Computed values

charge-compensated Y-doped tetragonal HfO2 (P42/nmc) with Y on 12.5% of cation sites and vacancies on 3.12% of O sites, film constrained in plane to the (001) net of the polar phase, biaxially strained by 0%, own lowest-energy orientation, alloy modeled by one Hf28Y4O62 SQS; r²SCAN+rVV10 (remark: this method missed its lab check; the tetragonal cell is distorted, and is tetragonal only on average); orientationally averaged static dielectric constant, clamped cell: 30.6; zero-frequency out-of-plane permittivity, strain-clamped, with in-plane fourfold axis: 34.1; lowest principal static κ at fixed strain: 20.5; intermediate principal component of the static permittivity tensor (clamped): 32.4; highest principal static k value at fixed strain: 38.9
HfO2 (amorphous, 6.7 surface OH per nm²), O atom (bonded to H and C, and to Hf of the surface; donating an H bond to O) of intact adsorbed hexafluoroacetylacetone (enol), areal coverage of 0.84 per square nanometer; HSE06 ΔSCF on r²SCAN+rVV10 geometries (remark: not checked against measurements; one small patch, and a learned potential made the glass; at best metastable, as a reacted form is lower; a bond of the surface opens); core-level O 1s binding-energy shift (relative to O bonded to H and C in gaseous Hhfac): -2.23 eV
SiH4 adsorbed on β-Si3N4(0001) with 6.0 F and 6.0 NH per nm², coverage 0.67 per nm², intact; r²SCAN+rVV10; q_ads (Bader, net): 0.03 e; adsorption-induced vacuum level shift: -0.08 eV
hydroxylated monoclinic ZrO2(-111), with 4.5 bridging OH per nm², reaction O-H* + MoO2Cl2 → O-MoO2Cl* + HCl at a full inhibitor layer of butanal (bound by butanal + H* → C4H9O*; 3.0 per nm²), 1.33 nm² cell; ωB97M-V//r²SCAN+rVV10 (remark: not checked against measurements; other bonds change too); reaction energy between isolated reactants and isolated products: -0.98 eV
Rh(111) under a methylated silica monolayer that faces it with 2 metal-bound oxygens and 2 hydroxyl groups per Si8O12 cell, representing a low-k dielectric; r²SCAN (remark: not checked against measurements; an idealized interface; one of the cells came out magnetic); energy gained as the hydroxylated monolayer bonds to the metal and releases H2 (positive if favorable): 0.082 J/m²
corundum (aluminium oxide), native O interstitial adjacent to a native O interstitial (O(i)–O(i)), charge 0, C2 symmetry, atom: one of the defect's two O, with 1 O and 2 Al as neighbours; r²SCAN (remark: the structure may be metastable in r2SCAN); highest single-atom vibrational wavenumber with all other atoms frozen: 981 cm-1; Einstein wavenumber along the intermediate principal axis (all other atoms fixed): 690 cm-1; single-atom vibrational frequency in the softest direction with all other atoms frozen: 336 cm-1
chlorine at a coherent Σ3 (111)[1-10] twin boundary in face-centered cubic copper, substitutional at Cu site, 1.51 solute atoms/nm²; LAK + Landauer transport (remark: the same calculation in r2SCAN missed its lab check on pure metals' clean boundaries; the solute hardly binds there; the solute's site lies off the boundary plane; may not be converged); change in specific resistance relative to the clean grain boundary: 0.236 fΩ m²; specific resistance: 0.262 fΩ m²; mean electron reflection probability: 22.6 %; G/A (Landauer): 0.8631 ×10¹⁵ S/m²
adsorbed Mo(H2O)(NH2) on β-phase Mo2N(001) with a mixed Mo–N termination; optB88-vdW//rev-vdW-DF2 (remark: the same calculation in rev-vdW-DF2 missed its lab check); formation energy referenced to solid Mo and gas-phase NH3, H2O and H2: -0.66 eV
gas-phase reaction ZrCl3(OiPr) → ZrCl2(OiPr) + Cl; a collision-limit estimate on ωB97M-V//PBE0-D3(BJ) (remark: not checked against measurements); upper-bound log10 k(p→∞) at 200 °C, with k in s⁻¹: -36.5; upper-bound log10 k(p→∞) at 300 °C, with k in s⁻¹: -27.2; upper-bound log10 k(p→∞) at 400 °C, with k in s⁻¹: -20.6
gaseous HfC10H30N6Si in the saturated vapor over solid Hf2(C6H18N4Si)2(NMe2)4 (C6H18N4Si has SMILES CN(C)[Si]([N-2])(N(C)C)N(C)C), molecular crystal, space group P21/c, Z = 2 in the primitive cell; r²SCAN-D4//rev-vdW-DF2 (remark: the same calculation in rev-vdW-DF2 missed its lab check on differences between like compounds; melting and decomposition are ignored; this method overstates metal-organics' vapor pressures, on average over tenfold); gas-phase mole fraction at the 1 Torr saturation temperature: 1e-16
wurtzite AlN (space group P63mc), Br on N's site, charge +2; PBEsol (partly with r²SCAN force constants) + T-matrix (remark: not checked against measurements; the defect's scattering is probably a little low; a weak resonance can come from the cell's size); frequency of resonant phonon scattering: 3.9 THz
180° domain wall on the (11-20) plane in wurtzite Al0.750Mg0.125Zr0.125N, inversion domain boundary of armchair type, one random atomic arrangement on 240 sites, no configurational averaging; r²SCAN on r²SCAN+rVV10 geometries (remark: not checked against measurements); wall energy: 251 mJ/m²; mean barrier for sideways motion of the flat domain wall by one step: 187 mJ/m²
Sn-doped m-Hf0.5Zr0.5O2 (P21/c), 6.25 cat% Sn, film constrained in plane to the (001) net of the polar phase, biaxially strained by 0%, own lowest-energy orientation, alloy modeled by one Hf15Zr15Sn2O64 SQS; DFT-LDA (remark: not checked against measurements); computed E_gap (counting any defect levels): 3.60 eV
the aqueous cleavage of the Si-Si bond of SiH(OH)2-SiH3 (a cluster model of silicon) by HF2⁻, 3 further explicit waters, etchant at 1 mol/L, associative path; B3LYP-D4/C-PCM (remark: this method missed its lab check); Gibbs free energy rise ΔG (25 °C, between the two barrier-defining points of ωB97M-V): 73.1 kJ/mol
P6_3mc BeO, fully relaxed cell; HSE; cell parameter a: 2.684 angstrom; c-axis lattice parameter: 4.358 angstrom
h-BN (space group P63/mmc), interstitial Fe; r²SCAN+rVV10 with HSE06 band edges (remark: a lower state may be missing; less sure for a partly filled d or f shell; a charge may not be stable; the host's gap may be too narrow); (-/0) CTL above the VBM: 5.51 eV; (-/0) CTL below the CBM: 0.00 eV